DFT results

According to r2SCAN meta-GGA, the Sr-Ga-Bi compound Sr<sub>5</sub>Ga<sub>5</sub>Bi (space group P-6m2, no. 187) has an average QTAIM atomic volume of Sr of 22.0 Å³, an average QTAIM atomic volume of Ga of 27.0 Å³ and an average QTAIM atomic volume of Bi of 61.9 Å³.
According to r2SCAN meta-GGA, Sn<sub>2</sub>B<sub>2</sub>O<sub>5</sub> (space group P1, no. 1) has an average QTAIM atomic volume of Sn of 23.5 Å³, an average QTAIM atomic volume of B of 1.3 Å³ and an average QTAIM atomic volume of O of 13.5 Å³.